Simulation summary

crystal  symmetry  system  theory  remark  result
cubic BaSiH$_{6}$  Fm-3m  -  PBEsol  -  V/N 17.1 Å³ per atom
rock-salt CoO  Fm-3m  -0.8% biaxial strain in the (110) plane  PBEsol  not the ground state; doubtful  net magnetization 1.34 μ_B/atom
Sr2IrPt3In4  P-4m2  at 1.5 GPa  HSE06  -  calculated bandgap energy 0.00 eV
hexagonal BaAu$_{3}$Ni$_{2}$  P6/mmm  -  PBEsol  -  frequency of the lowest Γ-point optical mode (negative values denote imaginary frequencies) 68.70 cm⁻¹
monoclinic Sr$_{2}$CaB$_{2}$Se$_{6}$  C2/m  -  r2SCAN  -  CBM effective mass 0.89 m_0
trigonal RuIr$_{6}$Ag$_{3}$  P3m1  -  PBEsol  -  electronic density of states near the Fermi level (within about 0.2 eV) 0.842 states/eV per atom
rhombohedral CrB$_{2}$  R-3m  (10-10)-plane biaxial strain: +2.4%  SevenNet-0 (machine-learned potential)  -  E(ε) − E(0) 10.50 meV per atom; ⟨σ$_{∥}$⟩ (tension positive) 9.166 GPa
monoclinic RuAgCu$_{2}$  P2/m  (001)-plane biaxial strain: +2.4%  OFR2  -  electronic density of states near the Fermi level (within about 0.2 eV) 0.513 states/eV per atom; avg. Fermi velocity v$_{F}$ 4.556 10⁵ m/s; E(ε) − E(0) 16.93 meV per atom; ⟨σ$_{∥}$⟩ (tension positive) 7.929 GPa
tetragonal Mn$_{2}$FeCoC$_{4}$  I-4  uniaxial strain ∥ [001]: -3.6%  HSE06  -  net magnetization 0.67 μ_B/atom
AlB4P4Sb  Imm2  -  mBEEF  doubtful: it includes the strain energy of another functional's geometry  formation energy -0.18 eV atom⁻¹
monoclinic Ni$_{6}$CuAu  P2/m  -  r2SCAN  -  V/N 11.7 Å³ per atom
LaVS4  I41/a  -  SevenNet-0 (machine-learned potential)  -  formation energy -1.24 eV atom⁻¹
CaMg5GaSn  C2/c  -  LDA  -  electronic density of states near the Fermi level (within about 0.4 eV) 0.332 states/eV per atom
cubic YNiAu$_{4}$  F-43m  using the YPdAu$_{4}$ cell parameters  r2SCAN  -  average nearest-neighbor distance 2.874 Å; ⟨d$_{NN}$⟩ (Ni site, 16-fold coordination) 3.230 Å
tetragonal MgB$_{2}$GeN$_{4}$  I-42m  -  PBEsol  -  total (electronic + ionic) dielectric constant 11.2
Pd2CuSn  Fm-3m  at 4 GPa  RPA@r2SCAN  -  relative enthalpy ΔH vs. the P4/mmm polymorph -29.65 meV per atom